Relaxed structures from a DFT study of interstitial O near the interface of amorphous HfO2 on amorphous InGa3Zn2O8

They can include metastable forms and reference structures, such as a clean host or a free molecule. Learned potentials proposed many of the starting structures, and made any amorphous part.

A periodic cell (Ga60Hf80In20O321Zn40, charge -2), relaxed in HSE06:
521
Lattice="11 11 0 -11 11 0 0 0 25.96" pbc="T T T"
O 6.329 8.35 0.004
Ga 0.865 15.822 0.12
Ga 0.837 4.886 0.19
O 2.428 12.45 0.293
O 0.602 1.355 0.39
Ga -9.232 9.324 0.535
Ga 1.811 9.382 0.563
O -6.73 10.993 0.648
O 4.507 5.751 0.74
O 4.545 10.895 0.678
O 4.472 16.751 0.705
O 0.62 18.917 0.729
O 0.397 8.206 0.897
O 3.43 8.442 0.915
O -7.57 8.467 0.903
In -1.312 13.205 0.935
O -0.766 16.8 0.911
O -0.728 5.893 0.954
Zn -6.278 12.908 0.956
Zn 4.499 12.905 0.952
In -1.314 2.452 1.096
O 7.668 9.997 1.301
O -3.39 9.922 1.363
Zn 7.115 11.867 1.632
O 1.804 5.554 1.668
O -3.858 5.862 1.703
Zn 7.131 7.913 1.746
O 1.812 16.417 1.657
O -3.781 16.798 1.688
Zn -3.983 7.968 1.788
In -1.263 9.768 1.782
In 9.727 9.875 1.832
Zn -3.819 11.801 1.761
O -10.032 10.325 1.915
O 1.112 10.487 1.904
Ga 1.737 12.274 2.048
Zn 5.651 15.572 2.006
Ga -6.551 9.772 2.08
Ga 4.567 9.765 2.132
Ga -9.646 12.291 2.13
O 6.191 13.638 2.072
Zn -5.329 15.581 2.057
O -7.889 13.023 2.167
O -4.857 13.619 2.163
Ga 0.478 17.705 2.219
Ga 0.493 6.82 2.273
O 0.617 13.779 2.262
O -1.91 18.828 2.303
O 0.577 3.052 2.396
In 3.459 6.778 2.434
O -2.043 7.75 2.367
O -1.714 11.777 2.442
In 3.426 17.774 2.417
Ga -2.131 5.66 2.526
O 9.362 11.889 2.493
O -2.055 14.577 2.463
Ga -2.075 16.453 2.469
O -2.098 3.769 2.558
O 3.363 13.086 2.568
Zn 2.582 3.848 2.69
Zn 2.691 14.874 2.704
O -5.834 8.077 2.873
O 5.25 8.053 2.855
O -5.29 11.034 3.025
O 1.729 7.892 3.122
O 5.828 11.04 3.082
O 1.651 18.8 3.137
O 4.2 4.905 3.362
O -7.736 10.16 3.435
O 4.246 15.984 3.38
O 3.388 10.143 3.498
Zn 7.462 13.956 3.534
O -0.391 16.624 3.464
O -0.417 5.835 3.559
Zn -3.445 13.848 3.56
Ga -9.56 9.62 3.709
Ga 1.53 9.697 3.725
Zn -7.004 12.004 3.68
Ga 0.195 14.89 3.741
Ga 0.129 4.097 3.879
O -0.694 9.598 3.917
Zn 4.187 11.935 3.914
O -0.7 20.645 4.006
O 1.211 11.671 4.148
O -9.842 11.758 4.06
O -2.771 16.995 4.234
O -2.826 6.037 4.316
In -0.885 11.739 4.433
In -1.927 18.913 4.441
In -1.962 7.948 4.495
Ga -4.269 10.615 4.475
Ga 6.837 10.594 4.512
In 10.089 11.824 4.502
O 1.894 15.209 4.527
O 1.869 4.288 4.568
Ga -5.591 7.844 4.71
Ga 5.451 7.851 4.703
O 7.131 8.819 4.686
O -3.935 8.85 4.694
O 3.482 6.896 4.881
O -2.956 11.894 4.933
O 3.428 17.901 4.901
O -0.753 2.98 5.044
O 8.072 11.906 5.015
O -0.72 13.886 4.98
Ga 3.443 5.05 5.145
O -4.347 14.53 5.074
O 6.597 14.543 5.106
Ga 3.423 16.06 5.152
O -7.319 12.943 5.275
O 3.733 12.818 5.504
Ga -3.747 16.17 5.51
Ga -3.798 5.178 5.559
O 1.604 9.265 5.587
O 1.596 20.302 5.577
O -5.129 6.415 5.729
O 5.929 6.406 5.692
O -5.129 11.225 5.983
O 5.927 11.154 6.016
In -9.101 12.236 6.009
Ga 2.775 8.021 6.131
In 1.889 12.142 6.069
Zn -5.915 13.894 6.13
Ga 2.738 19.035 6.139
Zn 5.062 13.931 6.226
O -6.443 8.686 6.341
O 4.598 8.66 6.344
O -1.26 18.864 6.413
O -1.284 7.89 6.455
O -0.181 0.334 6.572
O -0.227 11.272 6.567
Zn -0.022 20.328 6.65
Zn 0.023 9.288 6.705
Ga -3.541 12.097 6.738
Ga -0.53 14.37 6.739
Ga -0.542 3.396 6.81
O 4.089 4.518 6.812
Ga 7.456 12.072 6.793
O 4.034 15.543 6.837
Ga 4.75 10.347 7.13
Ga -6.264 10.371 7.109
O -3.042 16.176 7.243
O 1.071 2.646 7.308
O -0.46 5.14 7.306
O -3.06 5.176 7.278
O 1.03 13.577 7.323
O -0.444 16.107 7.266
Zn -5.352 7.234 7.417
Zn 5.687 7.195 7.397
O 3.021 10.895 7.426
O -7.978 10.994 7.381
O -1.912 13.32 7.53
O -1.887 2.325 7.604
Ga -1.88 6.598 7.617
O -4.676 13.314 7.556
O 6.339 13.305 7.591
Ga -1.863 17.592 7.592
O 2.071 7.414 7.72
O 2.036 18.423 7.719
O 8.321 10.749 7.833
O -2.722 10.765 7.808
O -3.606 7.64 8.233
O 7.418 7.631 8.227
Ga -1.104 11.645 8.182
Ga 9.928 11.641 8.214
Zn 0.929 5.9 8.279
Zn 0.931 16.87 8.259
O -5.247 10.373 8.622
O 5.778 10.367 8.641
In -3.303 3.598 8.686
Ga 4.236 4.656 8.743
O 0.423 9.765 8.682
In -3.293 14.594 8.652
O 0.402 20.797 8.656
Ga 4.196 15.67 8.776
O 4.563 6.633 8.878
O -6.459 6.66 8.898
Ga -3.558 9.407 8.858
Ga 7.456 9.392 8.869
Ga -8.807 10.332 8.891
Zn 1.791 2.655 9.015
Ga 2.207 10.283 8.951
Zn 1.779 13.636 9.015
O -0.808 6.886 9.214
Zn -5.523 12.54 9.173
Zn 5.477 12.533 9.195
O -7.217 13.878 9.151
O 3.772 13.87 9.154
O -0.795 17.872 9.187
Ga 2.843 18.384 9.45
Ga 2.866 7.363 9.46
O -4.962 15.624 9.546
O 6.01 15.634 9.549
O 2.376 5.457 9.6
O -7.562 9.173 9.593
O 2.372 16.453 9.594
O 3.467 9.138 9.651
Ga -0.278 8.671 10.024
O -9.044 11.775 9.961
O 1.96 11.758 9.975
O -1.1 11.985 10.014
O 9.914 11.98 10.048
Ga -0.267 19.674 10.004
O -2.05 9.307 10.13
O 8.964 9.288 10.139
O 7.186 13.047 10.105
O -3.815 13.052 10.077
In -4.677 6.635 10.191
In 6.33 6.627 10.193
O -2.123 15.147 10.424
O -2.13 4.152 10.451
O -4.569 8.828 10.485
O 6.446 8.81 10.494
O 1.334 7.806 10.612
O 1.33 18.813 10.602
Ga -1.444 5.86 10.683
Ga -6.131 9.89 10.655
Ga 4.894 9.88 10.688
Ga -1.436 16.853 10.659
O 1.134 3.143 10.754
O -6.171 11.713 10.768
O 4.83 11.702 10.781
O 1.125 14.137 10.751
Ga -2.687 11.94 11.009
Ga 8.32 11.929 11.025
Zn -10.499 11.438 11.139
Zn 0.476 11.445 11.12
O -2.855 6.846 11.172
In -7.686 12.998 11.207
In 3.31 12.989 11.206
O -2.845 17.831 11.168
Ga 1.847 4.802 11.401
Ga 1.841 15.791 11.404
Zn -3.757 14.481 11.545
Zn 7.254 14.466 11.572
O 3.535 4.016 11.703
O -0.017 5.319 11.686
Ga -3.043 8.806 11.68
Ga 7.97 8.783 11.69
O 3.534 15.014 11.692
O -0.02 16.322 11.683
O -5.905 6.67 11.872
O 5.093 6.669 11.87
O 0.099 9.599 11.856
O 0.11 20.601 11.859
In -0.705 3.141 12.037
In -0.716 14.152 12.04
O -3.292 10.689 12.206
O 7.715 10.669 12.211
O -6.461 9.383 12.375
O 4.579 9.395 12.415
Ga 4.724 5.057 12.538
Ga 1.14 8.029 12.497
O -2.635 13.11 12.491
O 8.372 13.093 12.509
Ga 4.721 16.058 12.53
Ga 1.14 19.035 12.495
O -0.008 1.288 12.813
O 2.117 6.313 12.829
O -0.014 12.293 12.8
O 2.117 17.322 12.819
O 2.806 11.937 12.915
O -8.188 11.952 12.921
O -4.774 15.112 12.966
O 6.215 15.103 12.963
Zn 5.71 8.046 13.21
Zn -5.298 8.064 13.188
O 1.27 3.705 13.335
O 1.279 14.718 13.323
O -0.402 7.401 13.401
O -3.39 8.241 13.366
O 7.618 8.216 13.373
O -0.399 18.406 13.404
Zn -0.599 10.428 13.468
Zn 10.398 10.419 13.471
Zn -7.53 10.228 13.618
Zn 3.47 10.225 13.631
O -1.292 4.205 13.8
O -1.289 15.212 13.808
Hf 0.26 5.516 13.867
Hf 0.261 16.524 13.869
O 2.117 19.625 14.049
Hf 1.557 1.926 14.117
O 2.115 8.613 14.058
Hf -3.577 11.806 14.095
Hf 7.42 11.787 14.096
Hf 1.56 12.931 14.1
O 4.312 5.245 14.382
O 4.311 16.248 14.376
Zn -2.081 7.447 14.541
Zn -2.073 18.44 14.556
Hf 3.18 6.921 14.728
O -2.053 10.698 14.728
O 8.946 10.684 14.734
O -5.269 13.032 14.717
O 5.735 13.014 14.715
Hf 3.188 17.934 14.71
O 4.921 7.929 14.982
O -6.075 7.955 14.963
Hf -5.238 15.024 15.048
Hf 5.754 15.011 15.037
O -10.444 10.836 15.063
O 0.567 10.836 15.055
O -4.862 10.629 15.274
O 6.145 10.604 15.274
O -2.534 13.139 15.337
O 8.467 13.129 15.335
O 1.663 5.662 15.368
O 1.664 16.694 15.363
O -7.681 10.586 15.514
O 3.314 10.57 15.526
O -7.989 13.44 15.506
O 3.019 13.419 15.487
O -3.653 5.052 15.559
O -0.919 5.951 15.601
O -3.654 16.059 15.587
O -0.914 16.953 15.613
O 0.365 13.252 15.719
O 0.37 2.24 15.751
Hf -1.85 4.08 15.804
Hf -1.841 15.085 15.82
Hf -9.416 9.471 16.15
Hf -1.044 11.869 16.11
Hf 9.942 11.864 16.115
Hf -6.402 12.003 16.119
Hf 4.625 11.97 16.129
O -3.048 7.904 16.164
Hf 1.577 9.462 16.152
O -3.04 18.892 16.176
Hf -4.835 8.875 16.444
Hf 6.162 8.848 16.458
O 2.679 7.663 16.614
O 2.71 18.697 16.591
O -0.01 8.119 16.701
O -0.001 19.131 16.708
O -5.59 14.951 17.029
O 5.428 14.958 17.014
O -0.044 4.149 17.067
Hf 0.68 6.219 17.076
Hf 1.837 14.003 17.134
O -0.033 15.129 17.068
Hf 0.686 17.216 17.088
Hf 1.816 3.024 17.155
O -5.522 7.189 17.535
O -0.871 10.391 17.482
O 10.087 10.404 17.514
O 5.481 7.193 17.575
O -5.086 12.204 17.628
O 5.988 12.211 17.605
O -2.552 4.303 17.698
O -2.552 15.282 17.713
Hf -4.144 5.642 17.789
Hf -1.867 8.513 17.751
Hf -4.154 16.62 17.821
Hf -1.866 19.5 17.764
O -1.48 1.869 17.878
O -6.055 9.699 17.939
O -3.509 9.716 17.91
O 4.933 9.737 17.904
O 7.481 9.679 17.926
O 2.2 10.045 17.886
O -8.841 10.14 17.865
O -1.482 12.832 17.884
O -7.525 12.908 17.892
O 3.536 12.889 17.865
O 2.159 4.863 18.028
O 2.188 15.855 17.985
Hf -7.324 8.079 18.439
O 1.025 1.808 18.546
Hf 3.646 8.131 18.471
O 1.079 12.74 18.46
O -2.767 6.872 18.68
O -2.771 17.842 18.698
Hf -5.748 13.845 18.813
Hf 5.306 13.851 18.792
Hf -0.948 3.687 18.907
O -0.253 5.817 18.909
Hf -0.933 14.638 18.912
O -0.257 16.768 18.905
O 1.645 18.517 18.971
O 1.643 7.586 19.057
Hf 6.427 10.956 19.233
Hf -4.611 10.94 19.251
Hf -0.947 11.401 19.256
Hf -8.357 11.526 19.319
Hf 2.714 11.496 19.284
Hf 10.077 11.463 19.253
O -4.91 15.747 19.435
O 6.084 15.791 19.392
O -0.891 8.502 19.565
O -0.88 19.416 19.558
O 3.812 6.467 19.678
O 3.827 17.465 19.661
O -4.116 13.095 19.802
O 6.941 13.118 19.799
Hf 1.754 5.691 19.941
Hf 1.773 16.617 19.91
O 4.671 11.935 19.957
O -6.415 11.957 19.993
O -7.763 9.422 20.078
O 3.303 9.463 20.114
O -10.227 10.774 20.129
O -2.663 10.83 20.134
O 0.79 10.818 20.138
O 8.384 10.821 20.122
O -2.159 4.558 20.243
O 0.7 3.954 20.333
O 0.759 14.88 20.255
O -2.144 15.502 20.27
O -1.074 13.063 20.43
O -6.831 14.473 20.441
O 4.21 14.465 20.392
O -1.145 2.119 20.466
Hf -1.56 6.534 20.452
Hf -1.55 17.481 20.452
Hf 0.948 19.771 20.517
Hf 0.902 8.841 20.608
O 6.171 9.762 20.941
O -4.885 9.786 20.959
O 2.428 12.63 21.005
O -8.703 12.656 21.116
Hf 4.683 5.362 21.212
Hf 4.744 16.332 21.16
O 0.373 6.844 21.306
O -2.941 7.738 21.323
Hf -3.477 14.312 21.273
Hf 7.617 14.286 21.298
O 0.39 17.773 21.257
O -2.915 18.685 21.351
Hf 0.616 13.236 21.501
Hf 0.517 2.368 21.572
O 2.644 16.596 21.729
O 2.618 5.656 21.77
Hf -6.646 9.067 21.85
Hf 8.128 9.633 21.813
O -4.357 4.943 21.949
Hf 4.385 9.097 21.908
Hf -2.833 9.686 21.864
O -0.695 20.506 21.924
O -5.712 7.206 21.994
O 5.273 7.207 22.039
O -0.754 9.578 21.984
Hf -6.858 13.038 22.001
Hf 4.219 13.011 21.979
O -4.422 15.94 21.995
O 2.253 19.43 22.135
O 2.284 8.487 22.17
O -1.883 5.731 22.439
O -6.887 10.982 22.495
O -4.86 13.175 22.481
O 6.243 13.184 22.496
O -1.907 16.665 22.499
O 4.278 10.984 22.553
O 4.281 15.016 22.836
Hf -3.776 6.716 22.919
O -2.401 13.799 22.894
O -6.83 15.002 22.908
O -2.305 2.869 22.956
O 0.625 11.848 23.046
Hf -3.778 17.691 22.967
Hf 1.602 6.846 23.111
O 0.392 14.409 23.077
Hf 1.596 17.753 23.06
O 0.406 0.975 23.246
O 0.442 3.532 23.167
O -3.771 8.724 23.508
O 7.182 8.732 23.471
O 8.705 10.729 23.506
O -2.387 10.847 23.552
O 3.159 12.761 23.79
Hf -1.318 15.29 23.835
Hf -0.308 21.154 23.756
Hf -1.404 4.45 23.912
Hf -0.35 10.337 23.937
O 0.275 19.178 23.932
O 0.275 8.289 24.01
O -6.742 8.944 23.992
O -7.889 12.733 24.032
O 4.311 9.003 24.061
O -5.223 5.996 24.442
O 3.089 6.411 24.42
Hf -3.959 13.182 24.365
Hf 7.051 13.23 24.419
O 3.083 17.399 24.369
O 0.301 5.838 24.523
O 5.769 5.964 24.474
Hf -7.125 10.873 24.532
O 0.248 16.762 24.471
Hf 3.865 10.975 24.611
O -5.035 11.312 24.596
O 6.11 11.343 24.645
Hf 1.225 2.23 24.683
O -2.504 6.504 24.695
Hf 1.254 13.036 24.711
Hf 4.096 15.486 24.713
O -2.585 17.628 24.747
Hf 4.112 4.532 24.791
O 1.97 10.178 24.902
O -9.141 10.268 24.942
O -3.018 3.944 25.087
Hf 7.485 9.967 25.135
O -2.926 14.856 25.072
Hf -3.583 9.987 25.174
Hf -6.4 7.462 25.326
O 2.277 14.911 25.269
Hf -0.852 7.396 25.394
Hf 4.633 7.517 25.352
O -5.61 14.033 25.382
O 5.337 13.995 25.381
Hf -0.84 18.345 25.382
O 2.302 3.858 25.489
O -1.573 9.335 25.542
O -0.213 11.806 25.506
O -1.373 20.415 25.538
O -0.365 3.537 25.555
O -0.257 14.401 25.568
Zn -3.84 5.52 25.796
Zn -3.785 16.428 25.77
O -3.039 12.215 25.926
O 8.196 12.323 25.894
O -4.759 8.386 25.955
